Compound, Case, Theory, Remark, Result
"O/TiN(111) (1 ML in bulk-continuation N sites, 1/3 of the O present as OH)", "surface Ti atom (bonded to 3 O, and to N of the adsorbate; 0.6 Å above the adsorbate-free surface's top heavy atom) beside intact adsorbed NH2, at a coverage of 1.08/nm²", r2SCAN ΔSCF on r2SCAN+rVV10 geometries, "its lab check passed, but had no case like this; an idealized termination; at best metastable, as a reacted form is lower; a bond of the surface opens", "XPS chemical shift of Ti 2p3/2 from the substrate component 1.15 eV; Ti 2p3/2 XPS shift due to initial-state effects, measured from the substrate's own peak 1.25 eV; relaxation contribution to the Ti 2p3/2 chemical shift with respect to the substrate peak -0.10 eV"
clean C54-TiSi2(001), "surface Ti atom (bonded to 8 Si, and to Cl of the adsorbate; 0.1 Å above the adsorbate-free surface's top heavy atom) beside intact adsorbed HfCl4, at a coverage of 0.64/nm²", RPBE ΔSCF on r2SCAN+rVV10 geometries, "its lab check passed, but had no case like this; the thin slab distorts; the surface is metastable, as it has a lower form; partly dissociated, with a bond stretched by over 18%", XPS chemical shift of Ti 2p3/2 from the substrate component 0.70 eV